Task: estimate the DFT (r2SCAN) result for an In atom (neighbours O at 2.05, 2.13, 2.16, 2.17 and 2.31 Å; nearest metal Ga at 3.10 Å; 2.26 Å from the defect) at an O vacancy (charge +2; the missing O was bonded to 2 In and 2 Ga; nearest metals In at 2.3 Å, Ga at 2.5 Å, In at 2.6 Å, Ga at 3.0 Å and Ga at 3.3 Å) in low-density amorphous structure of InGaZnO4 at 5.53 grams per cubic centimetre (remark: not checked against measurements; a learned potential made the glass; without the cell's charged background, about 0.2 eV higher per unit of positive charge; with the core hole its sign may differ).
Answer: In 1s binding energy shift without final-state effects, relative to the In average in the defect-free film 0.54 eV and initial-state In 1s core-level binding energy shift relative to the same atom in the defect-free structure 0.40 eV